We ran r²SCAN on Al on Hf's site next to N on O's site in monoclinic HfO2 (P21/c) (remark: the host may rearrange around N_O(+3)) and found that its binding energy (positive if they attract) (Al_Hf(-1) + N_O(+3) → Al_Hf–N_O(+2)) is 2.79 eV.
We ran HSE on B on Si's site next to Hf on Si's site in α-quartz SiO2 (P3221) (remark: the host may rearrange around B_Si–Hf_Si(+1)) and found that its binding energy (positive if they attract) (Fermi level at the valence band's top) is 0.52 eV.
When a magnesium substitutional on zirconium complexed with a scandium substitutional on zirconium (Mg$_\text{Zr}$–Sc$_\text{Zr}$) in m-ZrO$_2$ is calculated with HSE, the binding energy (positive if they attract) (Mg_Zr(0) + Sc_Zr(-1) → Mg_Zr–Sc_Zr(-1)) is 0.25 eV and the binding energy (positive if they attract) (Mg_Zr(-2) + Sc_Zr(-1) → Mg_Zr–Sc_Zr(-3)) is -0.30 eV.
When a fluorine substitutional on oxygen complexed with hydrogen in an interstitial position (F$_\text{O}$–H$_\text{i}$) in alpha-Al$_2$O$_3$ is calculated with HSE (remark: a lower state of F_O–H_i(+3) may be missing), the binding energy (positive if they attract) (F_O(+1) + H_i(+1) + h⁺ → F_O–H_i(+3)) is -0.01 eV.